First-principles data

## NbBO4 [I41/amd]
DFT-r2SCAN results
average LO phonon energy: 98 meV